{"formula": "Mg₂CaSn₂S₅", "sg": "I4/mmm", "xc": "SevenNet-0 (machine-learned potential)", "elastic stiffness c44 [GPa]": 8.94, "Poisson's ratio ν_H in the Hill approximation": 0.355, "longitudinal wave speed c_L in a polycrystal [km/s]": 4.722, "transverse acoustic velocity v_T in polycrystalline form [km/s]": 2.237, "Debye temperature derived from elastic moduli [K]": 265.8}
{"formula": "InAlAsBi", "sg": "P3m1", "xc": "optB88-vdW", "remark": "doubtful", "elastic stiffness c44 [GPa]": 17.30, "Poisson's ratio ν_H in the Hill approximation": 0.291, "longitudinal wave speed c_L in a polycrystal [km/s]": 3.540, "transverse acoustic velocity v_T in polycrystalline form [km/s]": 1.923, "Debye temperature derived from elastic moduli [K]": 201.8}
{"formula": "NaBiO3", "sg": "R3c", "xc": "MACE-MPA-0+D3(BJ) (machine-learned potential)", "elastic stiffness c44 [GPa]": 50.87, "Poisson's ratio ν_H in the Hill approximation": 0.300, "longitudinal wave speed c_L in a polycrystal [km/s]": 4.815, "transverse acoustic velocity v_T in polycrystalline form [km/s]": 2.572, "Debye temperature derived from elastic moduli [K]": 359.9}
{"formula": "ordered HgS₀.₂₅Se₀.₇₅", "sg": "P3m1", "xc": "PET-MAD-S 1.6 (machine-learned potential)", "elastic stiffness c44 [GPa]": 12.56, "Poisson's ratio ν_H in the Hill approximation": 0.363, "longitudinal wave speed c_L in a polycrystal [km/s]": 2.959, "transverse acoustic velocity v_T in polycrystalline form [km/s]": 1.371, "Debye temperature derived from elastic moduli [K]": 149.8}
{"formula": "YAgSi", "sg": "P-62m", "xc": "PET-MAD-S 1.6 (machine-learned potential)", "elastic stiffness c44 [GPa]": 62.37, "Poisson's ratio ν_H in the Hill approximation": 0.244, "longitudinal wave speed c_L in a polycrystal [km/s]": 4.981, "transverse acoustic velocity v_T in polycrystalline form [km/s]": 2.898, "Debye temperature derived from elastic moduli [K]": 352.3}
{"formula": "rock-salt InP", "sg": "Fm3̄m", "experiment": "InP (F-43m): Poisson's ratio = 0.36, longitudinal speed of sound = 5.13 km/s; InP (zincblende, F-43m): transverse speed of sound = 3.1 km/s (300 K), Debye temperature = 424 K (200 K, calorimetric)", "xc": "DFT-LDA", "elastic stiffness c44 [GPa]": 31.56, "Poisson's ratio ν_H in the Hill approximation": 0.289, "longitudinal wave speed c_L in a polycrystal [km/s]": 4.947, "transverse acoustic velocity v_T in polycrystalline form [km/s]": 2.696, "Debye temperature derived from elastic moduli [K]": 329.7}
{"formula": "Zn5S4Te", "sg": "R3m", "xc": "PET-OMAD-S+D3(BJ) (machine-learned potential)", "elastic stiffness c44 [GPa]": 24.95}
{"formula": "CdHg4S5", "sg": "I-4m2", "xc": "GGA-PBE", "remark": "doubtful", "elastic stiffness c44 [GPa]": 23.86, "Poisson's ratio ν_H in the Hill approximation": 0.362, "longitudinal wave speed c_L in a polycrystal [km/s]": 3.281, "transverse acoustic velocity v_T in polycrystalline form [km/s]": 1.526, "Debye temperature derived from elastic moduli [K]": 170.9}